Simulation summary

TiNiPtAl in F-43m by PET-OMat-S (machine-learned potential) => elastic constant C11 142.6 GPa, elastic constant C12 207.1 GPa, elastic constant C13 173.7 GPa, elastic constant C33 177.4 GPa, elastic constant C44 52.26 GPa
CuCoPd<sub>2</sub>As<sub>2</sub> in P-4m2 by PBEsol (remark: doubtful: the cell is unstable against strain in DFT) => elastic constant C11 188.1 GPa, elastic constant C12 143.0 GPa, elastic constant C13 145.3 GPa, elastic constant C33 251.7 GPa, elastic constant C44 -81.03 GPa
RbIBr<sub>2</sub> in P6<sub>3</sub>/mmc by PBEsol => elastic constant C11 8.47 GPa, elastic constant C12 6.15 GPa, elastic constant C13 7.07 GPa, elastic constant C33 15.00 GPa, elastic constant C44 0.01 GPa
RbCs<sub>2</sub>Bi in Fm-3m by PET-OMAD-S (machine-learned potential) => elastic constant C11 4.63 GPa, elastic constant C12 13.79 GPa, elastic constant C44 4.68 GPa
In<sub>4</sub>AlN<sub>4</sub>Sb in R3m by PBEsol (remark: doubtful: the cell is unstable against strain in DFT) => elastic constant C11 154.0 GPa, elastic constant C12 84.40 GPa, elastic constant C13 30.42 GPa, elastic constant C33 83.12 GPa, elastic constant C44 -58.41 GPa
BaAgZn<sub>2</sub> in Fm-3m by PBEsol (remark: doubtful: the cell is unstable against strain in DFT) => elastic constant C11 49.07 GPa, elastic constant C12 39.67 GPa, elastic constant C44 -38.26 GPa
AuNiTe2 in R-3m by SevenNet-l3i5 (machine-learned potential) => elastic constant C11 76.10 GPa, elastic constant C12 110.3 GPa, elastic constant C13 77.22 GPa, elastic constant C33 119.1 GPa, elastic constant C44 -138.6 GPa
TiNbIn in I4mm by HSE06 (remark: doubtful: the cell is unstable against strain in DFT) => elastic constant C11 125.5 GPa, elastic constant C12 186.9 GPa, elastic constant C13 96.99 GPa, elastic constant C33 186.9 GPa, elastic constant C44 96.82 GPa
NaAlI<sub>4</sub> in I-4 by PET-OMAD-S+D3(BJ) (machine-learned potential) => elastic constant C11 10.39 GPa, elastic constant C12 6.20 GPa, elastic constant C13 7.12 GPa, elastic constant C33 8.52 GPa, elastic constant C44 -1.65 GPa
Ag<sub>2</sub>In<sub>2</sub>SnSb in P-4m2 by MACE-MPA-0 (machine-learned potential) => elastic constant C11 53.96 GPa, elastic constant C12 44.46 GPa, elastic constant C13 36.15 GPa, elastic constant C33 63.24 GPa, elastic constant C44 -20.96 GPa
Pb<sub>3</sub>ZnSe<sub>2</sub>Te<sub>2</sub> in R3m by PBEsol (remark: doubtful: the cell is unstable against strain in DFT) => elastic constant C11 -419.5 GPa, elastic constant C12 517.2 GPa, elastic constant C13 27.94 GPa, elastic constant C33 52.79 GPa, elastic constant C44 -486.0 GPa
CaPt<sub>2</sub>BP in I4mm by PBEsol (remark: doubtful: the cell is unstable against strain in DFT) => elastic constant C11 -88.67 GPa, elastic constant C12 475.0 GPa, elastic constant C13 118.2 GPa, elastic constant C33 278.1 GPa, elastic constant C44 73.50 GPa
SrGeP<sub>2</sub> in I-42d by SevenNet-0 (machine-learned potential) => elastic constant C11 95.27 GPa, elastic constant C12 60.75 GPa, elastic constant C13 33.90 GPa, elastic constant C33 32.91 GPa, elastic constant C44 3.94 GPa
MgLa<sub>4</sub>Al in P4/mmm by PBEsol => elastic constant C11 39.61 GPa, elastic constant C12 45.17 GPa, elastic constant C13 26.94 GPa, elastic constant C33 35.95 GPa, elastic constant C44 24.20 GPa, Drude plasma energy (mean over directions) 3.684 eV
SrTeO<sub>4</sub> in R-3m by N12 (remark: doubtful: the cell is unstable against strain in DFT) => elastic constant C11 153.3 GPa, elastic constant C12 180.3 GPa, elastic constant C13 89.05 GPa, elastic constant C33 225.5 GPa, elastic constant C44 101.3 GPa
Pb<sub>2</sub>SiO<sub>4</sub> in I4/mmm by WC (remark: doubtful: the cell is unstable against strain in DFT) => elastic constant C11 190.9 GPa, elastic constant C12 104.6 GPa, elastic constant C13 63.35 GPa, elastic constant C33 108.9 GPa, elastic constant C44 -9.90 GPa, shear modulus (Hill average) 27.89 GPa
Rh<sub>2</sub>PtAl<sub>3</sub> in P4/mmm by PET-OMAD-S (machine-learned potential) (remark: doubtful: the cell is unstable against strain in DFT) => elastic constant C11 201.2 GPa, elastic constant C12 204.7 GPa, elastic constant C13 156.2 GPa, elastic constant C33 283.8 GPa, elastic constant C44 103.6 GPa
La<sub>3</sub>In<sub>2</sub>Ga in P-3m1 by PET-OMAD-S (machine-learned potential) => elastic constant C11 75.47 GPa, elastic constant C12 50.52 GPa, elastic constant C13 31.26 GPa, elastic constant C33 94.71 GPa, elastic constant C44 4.09 GPa
Ba<sub>2</sub>ZrPbO<sub>6</sub> in I4/m by PBEsol (remark: doubtful: the cell is unstable against strain in DFT) => elastic constant C11 226.9 GPa, elastic constant C12 85.99 GPa, elastic constant C13 91.70 GPa, elastic constant C33 262.2 GPa, elastic constant C44 -19.27 GPa
CeNiO<sub>3</sub> in R-3c by PET-OMat-S (machine-learned potential) => elastic constant C11 33.25 GPa, elastic constant C12 338.3 GPa, elastic constant C13 81.31 GPa, elastic constant C33 161.5 GPa, elastic constant C44 40.03 GPa, highest zone-centre vibration of the computed cell 557.6 cm⁻¹
BaCuSeF in P4/nmm by PBEsol (remark: doubtful: the cell is unstable against strain in DFT) => elastic constant C11 115.8 GPa, elastic constant C12 31.99 GPa, elastic constant C13 49.53 GPa, elastic constant C33 79.60 GPa, elastic constant C44 -44.75 GPa
CuMn<sub>2</sub>SnO<sub>6</sub> in R3 by PET-OMat-S (machine-learned potential) => elastic constant C11 230.1 GPa, elastic constant C12 147.4 GPa, elastic constant C13 101.0 GPa, elastic constant C33 198.0 GPa, elastic constant C44 -9.95 GPa
YNbGe in P4/nmm by HSE06 (remark: doubtful: the cell is unstable against strain in DFT) => elastic constant C11 129.7 GPa, elastic constant C12 135.0 GPa, elastic constant C13 61.82 GPa, elastic constant C33 191.3 GPa, elastic constant C44 68.64 GPa
La<sub>2</sub>InFeO<sub>6</sub> in R-3 by PBEsol (remark: not the ground state) => elastic constant C11 73.54 GPa, elastic constant C12 325.7 GPa, elastic constant C13 95.06 GPa, elastic constant C33 226.6 GPa, elastic constant C44 -431.8 GPa, largest spin moment on one atom 3.879 μB